DFT results

DFT (PBEsol) run on Ag4 Mo1 O8 W1 [F-43m] (remark: doubtful: the cell and its end members may not have kept one structure) finished: energy of mixing ΔE_mix (reference states: Ag2MoO4 and Ag2WO4, both in space group Fd-3m) = -0.323 meV/atom